First-principles data

Compound  Symmetry  System  Method  Remark  Result
Fe5Ni3  Cmmm  -  EAM (force field)  doubtful: it relaxed to a cell whose proportions differ from the given one's by over 8%  lowest optical phonon at the zone centre (negative if imaginary) 85.81 cm⁻¹
hexagonal Pt2Bi3  P63/mmc, #194  -  PET-OMat-S (machine-learned potential)  -  lowest optical phonon at the zone centre (negative if imaginary) 29.64 cm⁻¹
trigonal YInN2  P-3m1, #164  using the YScN2 cell parameters  PET-OMat-S (machine-learned potential)  -  lowest optical phonon at the zone centre (negative if imaginary) 67.26 cm⁻¹
tetragonal Zr2CuZnSi4  P-4m2, #115  -  PET-OMAD-S (machine-learned potential)  -  lowest optical phonon at the zone centre (negative if imaginary) 130.6 cm⁻¹
ZnO  F-43m  -1.5% biaxial strain in the (111) plane  DFT (r2SCAN)  doubtful  lowest optical phonon at the zone centre (negative if imaginary) 406.5 cm⁻¹
trigonal CdMg2Bi2  P-3m1, #164  -  DFT (PBEsol)  -  lowest optical phonon at the zone centre (negative if imaginary) 47.81 cm⁻¹
monoclinic SnCdS2  Cm, #8  using the SnZnS2 cell parameters  PBE+D3(BJ)  -  lowest optical phonon at the zone centre (negative if imaginary) 38.31 cm⁻¹
C  -  sheet, -2% uniaxial strain in its plane, at right angles to a shortest lattice vector  DFT (PBE)  -  lowest optical phonon at the zone centre (negative if imaginary) 864.2 cm⁻¹
CuPt-ordered In0.5Ga0.5P  R3m, #160  -  DFT (PBEsol)  -  lowest optical phonon at the zone centre (negative if imaginary) 62.79 cm⁻¹
Ba2ZnTeO6  Fm-3m  -  DFT (PBEsol)  -  lowest optical phonon at the zone centre (negative if imaginary) 112.9 cm⁻¹; birefringence (extraordinary less ordinary index) 0.000
D022 TaAl3  -  -2% axial strain in the [001] direction  PET-OMat-S (machine-learned potential)  -  lowest optical phonon at the zone centre (negative if imaginary) 173.5 cm⁻¹
tetragonal Ba3HfTi2O9  P4mm, #99  -  DFT (PBE)  -  lowest optical phonon at the zone centre (negative if imaginary) -266.7 cm⁻¹
Sn4SiGe3N8  P1  -  MACE-MPA-0 (machine-learned potential)  -  lowest optical phonon at the zone centre (negative if imaginary) 62.30 cm⁻¹
SiO2  P3121  -  SevenNet-l3i5+D3(BJ) (machine-learned potential)  -  lowest optical phonon at the zone centre (negative if imaginary) 128.1 cm⁻¹
LiAg7  Fm-3m  -  GFN1-xTB (tight binding)  -  lowest optical phonon at the zone centre (negative if imaginary) 59.75 cm⁻¹
tetragonal CdHgSnSe4  I-4, #82  -  PET-OMat-S (machine-learned potential)  -  lowest optical phonon at the zone centre (negative if imaginary) 39.93 cm⁻¹
CoAgZn2  P4/mmm  +1% biaxial strain in the (001) plane  PW91  -  lowest optical phonon at the zone centre (negative if imaginary) 101.0 cm⁻¹
monoclinic YGaAlN3  Cm, #8  -  PET-MAD-S 1.6+D3(BJ) (machine-learned potential)  -  lowest optical phonon at the zone centre (negative if imaginary) 138.1 cm⁻¹
Na4RuO4  I4/m  -  SevenNet-0 (machine-learned potential)  -  lowest optical phonon at the zone centre (negative if imaginary) 85.02 cm⁻¹
CdI2-type PtSe2  -  -3% (0001) biaxial strain  rev-vdW-DF2  -  lowest optical phonon at the zone centre (negative if imaginary) 169.4 cm⁻¹
orthorhombic AgNiCu2Al4  Pmmm, #47  -  PET-OMat-S (machine-learned potential)  -  lowest optical phonon at the zone centre (negative if imaginary) 36.49 cm⁻¹
hexagonal Ta2VN3  P-6, #174  -  PET-OMat-S (machine-learned potential)  -  lowest optical phonon at the zone centre (negative if imaginary) 150.4 cm⁻¹
tetragonal GaAl2As3  I-4m2, #119  under uniaxial strain of +2% in the [001] direction, other dimensions fixed  PET-MAD-S 1.6 (machine-learned potential)  -  lowest optical phonon at the zone centre (negative if imaginary) 86.75 cm⁻¹
monoclinic Pd3Fe  C2/m, #12  -  MACE-MPA-0 (machine-learned potential)  -  lowest optical phonon at the zone centre (negative if imaginary) 94.08 cm⁻¹